First-principles data

We ran LDA on NaScS2 [R-3m, rhombohedral] (uniaxial ε_[11-20] = +3%, ε_⊥ = 0) and found that its theoretical minimum direct band gap is 2.175 eV.
We ran PET-MAD-S 1.6 (machine-learned potential) on an ultrathin sheet of Sn2GeSe6 (ε_biax = +1% in plane) and found that its strain energy E_s is 2.272 meV/atom and its mean normal membrane stress (tension positive) is 0.867 N/m.
When tin [C2/m, monoclinic] is calculated with LDA, the N(E) within ~0.2 eV of E_F is 0.040 states/eV per atom.
When NbCu2CoAl2 [Pmma, orthorhombic] (constrained to the NbRu2CoAl2 lattice) is calculated with r2SCAN+rVV10, the N(E) within ~0.4 eV of E_F is 0.493 states/eV per atom, the spin polarization near the Fermi level is -2.37 % and the max. atomic spin moment m_s is 0.988 μB.